Calculated properties

a-InGaZnO4 (low density, 4.75 g/cc), Ga atom (neighbours O at 1.79, 1.82, 1.82 and 1.92 Å; nearest metal Zn at 2.94 Å; 2.55 Å from the defect) at interstitial H (charge +1; as a hydroxyl; nearest metals Ga at 2.6 Å, In at 2.8 Å, Ga at 2.9 Å, Zn at 3.0 Å and Zn at 3.4 Å) | LAK ΔSCF on r2SCAN geometries (remark: not checked against measurements; a learned potential made the glass; without the cell's charged background, about 0.2 eV higher per unit of positive charge) | core-level Ga 2p binding-energy shift (relative to its element's mean in the defect-free film) 0.55 eV
amorphous-phase Ga2O3, nearest metal to an H on metal at an O vacancy holding two H (charge 0) | HSE06 ΔSCF on r2SCAN geometries (remark: not checked against measurements; a learned potential made the glass) | core-level Ga 2p binding-energy shift (relative to its element's mean in the defect-free film, mean over 8 sites where that is Ga) 0.06 eV | core-level Ga 2p binding-energy shift (relative to its element's mean in the defect-free film, lowest of 8 sites where that is Ga) -0.47 eV | core-level Ga 2p binding-energy shift (relative to its element's mean in the defect-free film, highest of 8 sites where that is Ga) 0.61 eV | scatter (1σ) of the core-level Ga 2p binding-energy shift (over 8 sites where that is Ga) 0.34 eV
amorphous InGaZnO_x (In/Ga/Zn molar ratio 1/3/2), Ga atom (neighbours O at 1.78, 1.83, 1.88 and 2.04 Å; nearest metal Ga at 2.85 Å; 3.0 Å from the defect) at an O vacancy (charge +2; the missing O was bonded to 1 In and 2 Ga; nearest metals Ga at 2.2 Å, In at 2.6 Å, Ga at 3.0 Å, Zn at 3.4 Å and In at 3.5 Å) | r2SCAN ΔSCF (remark: not checked against measurements; a learned potential made the glass; includes a lasting rearrangement of the glass; without the cell's charged background, about 0.2 eV higher per unit of positive charge) | core-level Ga 2p binding-energy shift (relative to its element's mean in the defect-free film) 0.66 eV
slab of GaN with Si3N4-covered polar faces, Ga atom (bonded to 3 N at 1.94 to 2.09 Å and 1 Ga at 2.67 Å; 1.8 Å from the defect's centre; 0.7 Å into the GaN from the interface at the Ga face (0001) of GaN) at an N vacancy (charge -1; 1.4 Å into the GaN from the interface at the Ga face (0001) of GaN) in a stack | HSE06 ΔSCF (remark: atoms' shifts narrowly missed their lab check; one small model of the interface) | core-level Ga 2p binding-energy shift (relative to the mean line inside the GaN without the defect) -0.83 eV
amorphous InGaZnO_x (In/Ga/Zn molar ratio 1/2/1), Ga atom (neighbours O at 1.85, 1.96 and 1.99 Å; H at 1.55 Å; nearest metal Zn at 3.15 Å; 1.55 Å from the defect) at an O vacancy holding one H (charge +1; as H on metal; the missing O was bonded to 3 Ga; nearest metals Ga at 1.7 Å, Ga at 2.7 Å, Zn at 3.2 Å, Ga at 3.3 Å and Zn at 3.5 Å) | r2SCAN ΔSCF (remark: not checked against measurements; a learned potential made the glass; without the cell's charged background, about 0.2 eV higher per unit of positive charge) | core-level Ga 2p binding-energy shift (relative to its element's mean in the defect-free film) 0.19 eV
a-GaZnO (Ga:Zn = 5:1), Ga atom (neighbours O at 1.87, 1.87, 1.94 and 1.95 Å; H at 1.68 Å; nearest metal Ga at 2.83 Å; 1.68 Å from the defect) at an O vacancy holding two H (charge 0; as two H on metals; the missing O was bonded to 2 Ga and 2 Zn; nearest metals Zn at 1.8 Å, Ga at 2.0 Å, Ga at 2.1 Å, Zn at 2.3 Å and Ga at 3.3 Å) | HSE06 ΔSCF on r2SCAN geometries (remark: not checked against measurements; a learned potential made the glass) | core-level Ga 2p binding-energy shift (relative to its element's mean in the defect-free film) -0.22 eV
amorphous Ga-Zn oxide (Ga:Zn = 1:1), Ga atom (neighbours O at 1.83, 1.84, 1.84 and 1.92 Å; nearest metal Zn at 2.74 Å), defect-free, quenched sample 2 | HSE06 ΔSCF on r2SCAN geometries (remark: not checked against measurements; a learned potential made the glass) | core-level Ga 2p binding-energy shift (relative to its element's mean in the defect-free film) 0.04 eV
a-InGaO (In:Ga = 1:2), Ga atom (neighbours O at 1.83, 1.93, 1.93 and 2.34 Å; H at 1.53 Å; nearest metal Ga at 3.00 Å; 1.53 Å from the defect) at an O vacancy holding one H (charge -1; as H on metal; the missing O was bonded to 1 In and 3 Ga; nearest metals In at 2.0 Å, Ga at 2.1 Å, Ga at 2.2 Å, Ga at 2.4 Å and Ga at 3.2 Å) | HSE06 ΔSCF on r2SCAN geometries (remark: not checked against measurements; a learned potential made the glass; metals trap two of the electrons, and in HSE06 such forms are almost never as stable as charge +1; without the cell's charged background, about 0.2 eV higher per unit of positive charge) | core-level Ga 2p binding-energy shift (relative to its element's mean in the defect-free film) -0.56 eV
gallium nitride (GaN), defect pair of a F interstitial defect and a F interstitial defect, charge -2, atom: Ga with 2 F at 1.91 Å and 3 N at 1.96 to 1.97 Å, 1.9 Å from the defect | PBEsol ΔSCF on r2SCAN geometries (remark: such values missed their lab check, which had only other elements) | core-level Ga 2p binding-energy shift (relative to the perfect crystal) -0.51 eV
amorphous InGaZnO_x (In/Ga/Zn molar ratio 2/1/1), Ga atom (neighbours O at 1.89, 1.92, 1.99 and 2.08 Å; H at 1.58 Å; nearest metal Zn at 2.88 Å; 1.58 Å from the defect) at an O vacancy holding two H (charge 0; as two H on metals; the missing O was bonded to 2 Ga and 1 Zn; nearest metals Ga at 1.9 Å, Zn at 1.9 Å, Ga at 2.2 Å, Ga at 2.8 Å and In at 3.6 Å) | LAK ΔSCF on r2SCAN geometries (remark: not checked against measurements; a learned potential made the glass; includes a lasting rearrangement of the glass) | core-level Ga 2p binding-energy shift (relative to its element's mean in the defect-free film) -0.29 eV
amorphous InGaZnO_x (In/Ga/Zn molar ratio 1/3/6), Ga atom (neighbours O at 1.85, 1.86 and 1.91 Å; H at 1.54 Å; nearest metal Zn at 3.01 Å; 1.54 Å from the defect) at an O vacancy holding one H (charge -1; as H on metal; the missing O was bonded to 1 In, 1 Ga and 1 Zn; nearest metals Ga at 2.1 Å, Zn at 2.3 Å, Zn at 3.1 Å, In at 3.4 Å and Zn at 3.5 Å) | HSE06 ΔSCF on r2SCAN geometries (remark: not checked against measurements; a learned potential made the glass; it may ionize in a larger cell; metals trap two of the electrons, and in HSE06 such forms are almost never as stable as charge +1; without the cell's charged background, about 0.2 eV higher per unit of positive charge) | core-level Ga 2p binding-energy shift (relative to its element's mean in the defect-free film) -0.07 eV